half-Heusler LiCdSb by r²SCAN+rVV10 -> mean electron effective mass 0.08 electron masses
Zr₂FePdSb₂ in I4̄2d, No. 122 by r²SCAN -> mean electron effective mass 1.10 electron masses
AuCrS₄ in P2/m, No. 10 by r²SCAN -> mean electron effective mass 0.50 electron masses
PuTiO₃Cl in C2/m, No. 12 by r²SCAN -> mean electron effective mass 6.50 electron masses